First-principles data

formula	symmetry	system	method	energy relative to the unstrained cell [meV/atom]	uniaxial stress, positive in tension [GPa]
ordered Sn₀.₇₅Si₀.₂₅O₂	R-3	+3% strain along [11-20], no Poisson relaxation	rigid-ion Morse (force field)	11.92	11.87